DFT results

## silver-containing [1-10] symmetric tilt boundary Σ11(113) in bcc molybdenum, 1.01 solute atoms per nm²
r²SCAN results
remark: this method missed its lab check
segregation energy from its most stable site in bulk Mo (negative if bound) (most stable site): -1.43 eV